B$_{5}$In$_{3}$N$_{8}$ (P3m1, no. 156); DFT (PBEsol); density of states within about 0.4 eV of the Fermi level 0.253 states/eV per atom
AlIn$_{2}$N$_{2}$P (Pm, no. 6); DFT (r2SCAN); density of states within about 0.4 eV of the Fermi level 0.049 states/eV per atom
Hf3Ta2S2Se8 (Cm); PBE+D3(BJ); density of states within about 0.4 eV of the Fermi level 0.318 states/eV per atom
V4GaS8 (F-43m), +2.4% uniaxial strain along [001]; DFT (r2SCAN) (remark: doubtful: the average over energy may be far from the value at the Fermi level itself, and can even change the other way); density of states within about 0.4 eV of the Fermi level 0.281 states/eV per atom; spin polarisation near the Fermi level -34.64 %
Co$_{6}$Ge$_{6}$Zr (P6/mmm, no. 191), biaxially strained by +2% in the (0001) plane; DFT-LDA; density of states within about 0.4 eV of the Fermi level 0.817 states/eV per atom
ordered Zr$_{1.5}$Ti$_{0.5}$N (Amm2, no. 38); PW91; density of states within about 0.4 eV of the Fermi level 0.538 states/eV per atom
Ru2CoPdSi8 (R3m), at 9 GPa; DFT (PBEsol); density of states within about 0.4 eV of the Fermi level 0.336 states/eV per atom
Zr3W3Al2C4 (P-3m1), on the lattice of Ti3W3Al2C4; DFT (PBE); density of states within about 0.4 eV of the Fermi level 0.313 states/eV per atom
VMo3S6Se2 (Pm); r2SCAN+D3(BJ); density of states within about 0.4 eV of the Fermi level 0.243 states/eV per atom
CdPb$_{3}$Sn$_{2}$Te$_{6}$ (Amm2, no. 38), biaxially strained by -3% in the (100) plane; DFT (PBE) (remark: doubtful); density of states within about 0.4 eV of the Fermi level 0.125 states/eV per atom
Lu2Ni12P7 (P-6), +4.5% biaxial strain in the (0001) plane; optB88-vdW; density of states within about 0.4 eV of the Fermi level 0.568 states/eV per atom
N$_{2}$NbZr (P-3m1, no. 164); DFT (PBEsol); density of states within about 0.4 eV of the Fermi level 0.401 states/eV per atom
O1-LiS$_{2}$Ti; DFT-LDA; density of states within about 0.4 eV of the Fermi level 0.458 states/eV per atom
AlRu$_{8}$Ta$_{3}$ (R3m, no. 160); DFT (PBEsol); density of states within about 0.4 eV of the Fermi level 1.079 states/eV per atom
Co$_{3}$NiSi$_{8}$ (I4/mmm, no. 139), ε_[110] = +1.5%, uniaxial; DFT (r2SCAN); density of states within about 0.4 eV of the Fermi level 0.261 states/eV per atom
Si$_{11}$Sn (C222, no. 21), biaxially strained by +1.6% in the (001) plane; DFT (PBEsol); density of states within about 0.4 eV of the Fermi level 0.367 states/eV per atom; mean in-plane stress, positive in tension 3.086 GPa
ordered Sb$_{2}$Se$_{0.75}$Te$_{0.25}$ (P3m1, no. 156), biaxially strained by -2.4% in the (0001) plane; DFT (r2SCAN) (remark: doubtful); density of states within about 0.4 eV of the Fermi level 0.389 states/eV per atom
Mo₃ReS₈ (P-6m2), -2.4% biaxial strain in the (0001) plane; GFN1-xTB (tight binding) (remark: doubtful: it relaxed to a cell whose proportions differ from the given one's by over 8%); density of states within about 0.4 eV of the Fermi level 0.232 states/eV per atom; energy relative to the unstrained cell 12.79 meV/atom; mean in-plane stress, positive in tension -4.913 GPa
HfN$_{2}$V (Pmma, no. 51), Pmm2 configuration, 67% heteroatomic pairs; DFT (PBE); density of states within about 0.4 eV of the Fermi level 0.526 states/eV per atom; spin polarisation near the Fermi level 4.58 %; largest spin moment on one atom 0.522 μB; energy relative to the P-6m2 order -35.73 meV/atom
HfZrTi2W8 (P3m1), +2.4% biaxial strain in the (0001) plane; DFT (r2SCAN); density of states within about 0.4 eV of the Fermi level 0.511 states/eV per atom; energy relative to the unstrained cell 23.73 meV/atom; mean in-plane stress, positive in tension 8.590 GPa
CoFe$_{8}$Mn$_{3}$ (R32, no. 155); r2SCAN+rVV10; density of states within about 0.4 eV of the Fermi level 1.219 states/eV per atom
Cu$_{3}$InO$_{2}$ (Pmma, no. 51), under 4 GPa; PBE+D3(BJ); density of states within about 0.4 eV of the Fermi level 0.165 states/eV per atom
ordered RuNiGe$_{0.75}$Si$_{1.25}$ (Pm, no. 6); RPBE; density of states within about 0.4 eV of the Fermi level 0.330 states/eV per atom
cubic BaFeO$_{3}$, ferromagnetic configuration; DFT (PBE); density of states within about 0.4 eV of the Fermi level 0.263 states/eV per atom; spin polarisation near the Fermi level -19.11 %; largest spin moment on one atom 2.938 μB